Simulation summary

- heavily Ti-doped 4H-SiC (P6_3mc) with 6.25% substitution on the Si sublattice (3.0×10²¹ cm⁻³), ordered array of neutral impurities on quasi-cubic (k) sites, 4 nearest-neighbor C, pure host's r2SCAN lattice, local symmetry 3m, spin-orbit coupling neglected: LAK on r2SCAN geometries (remark: not checked against measurements; another form is close in energy, and other methods may prefer it) mean energy of the Ti d level in the conduction band relative to the VBM 3.74 eV, lowest energy of the titanium d level in the conduction band, referenced to the top of the valence band 2.95 eV, upper edge of the Ti d level in the conduction band relative to the VBM 5.79 eV, electron filling of the titanium d level resonant with the conduction band 0.0 %, Ti-projected weight of the Ti d resonance in the conduction band 65 %
- Si vacancy plus 4 H atoms near the interface of HfO$_2$ on an Si(001) substrate, depth 3.1 Å in the Si, upper (001) face against HfO$_2$, interface 1: r2SCAN (remark: one site in one model; includes a wider rearrangement of the stack; its rebonding leaves an atom further out short of a bond; not checked against measurements) binding energy (positive if bound) relative to 4 separate atoms of interstitial H 7.9 Å into the Si (Fermi level at mid-gap of Si) 8.06 eV
- sinoite (Si$_2$N$_2$O), O$_\text{N}$ center, N↑ − N↓ equivalent to 0 μB at q = -1 and 1 μB at q = -2, higher-lying local minimum at q = -1: HSE06 (remark: one charge is never the lowest (negative U); such energies were too low in their lab check) optical ionization energy (vertical) for electron detrapping from charge -2 2.47 eV, vertical photoluminescence energy for hole capture at charge -2 4.13 eV
- F on O's site in amorphous Ga-Zn oxide (Ga:Zn = 2:1), at an O site originally bonded to Ga at 1.83 Å, Ga at 1.84 Å, Zn at 2.02 Å: DD-PBE0 (remark: a learned potential made the glass; not checked against measurements; one site in one model) Fermi level, counted upwards from the conduction band minimum, at which the ion takes two electrons and parts into a neutral O vacancy and a distant ion (charge +1) -0.32 eV